r2SCAN meta-GGA gives a neutral vacancy on the B sublattice (V$_{\mathrm{B}}$) in hexagonal BaAlBO$_{3}$F$_{2}$ (space group P-62c) (B-rich) a defect formation energy without geometry optimisation of 11.87 eV and a total magnetic moment change ΔM of 1 μ_B.
r2SCAN meta-GGA predicts that a neutral Cd vacancy in Cu2CdO4 (space group I41/a) (Cd-rich) has a defect formation energy without geometry optimisation of 6.56 eV and a total magnetic moment change ΔM of 2 μ_B.
r2SCAN meta-GGA gives a neutral vacancy on the N sublattice (V$_{\mathrm{N}}$) in tetragonal TiAlN$_{2}$ (space group P4/mmm) (site 1b at 0 0 0.5, N-rich) a defect formation energy without geometry optimisation of 3.43 eV and a total magnetic moment change ΔM of 0.0 μ_B.
r2SCAN meta-GGA predicts that a neutral vacancy on the Fe sublattice (V$_{\mathrm{Fe}}$) in hexagonal SnFe$_{3}$Ge$_{2}$ (space group P6/mmm) (Fe-rich) has a defect formation energy without geometry optimisation of 0.89 eV and a total magnetic moment change ΔM of 2.8 μ_B.
r2SCAN+U gives a neutral Ca vacancy in CaNi7O12 (space group Im-3) (Ca-rich) a defect formation energy without geometry optimisation of 10.34 eV and a total magnetic moment change ΔM of -2 μ_B.
r2SCAN meta-GGA predicts that a neutral O vacancy in LaTaO4 (space group Cmc21) (site 4a at 0 0.09 0.58, O-rich) has a defect formation energy without geometry optimisation of 6.67 eV and a total magnetic moment change ΔM of 0.0 μ_B.
r2SCAN meta-GGA gives a neutral vacancy on the Sc sublattice (V$_{\mathrm{Sc}}$) in tetragonal Al$_{5}$Sc$_{4}$Y (space group P4/mmm) (site 2g at 0 0 0.21, Sc-rich) a defect formation energy without geometry optimisation of 1.87 eV and a total magnetic moment change ΔM of 0.0 μ_B.
r2SCAN+rVV10 gives a neutral vacancy on the Zn sublattice (V$_{\mathrm{Zn}}$) in tetragonal SnZnSb$_{2}$ (space group I-42d) (Zn-rich) a defect formation energy without geometry optimisation of 1.81 eV and a total magnetic moment change ΔM of 0.0 μ_B.